formula & space group & case & functional & remark & electron affinity [eV] & experiment \\
\hline
MgHgSe2(11-20) surface & R3m, No. 160 & 4.3 Å thick film & r2SCAN+D3(BJ) & - & 3.81 & - \\
Li2TaNbO6(11-20) surface & R-3, No. 148 & 10.3 Å thick film & HSE06@PBE & - & 3.13 & - \\
3R-MoS2 & R3m & sheet, 3 layers & HSE06@PBE & doubtful & 3.82 & MoS2 (P63/mmc): electron affinity 4 eV \\
CdI2-type tin diselenide & - & freestanding sheet, 2L & LDA & - & 5.63 & SnSe2 (P-3m1): electron affinity 5.18 eV (n-type) \\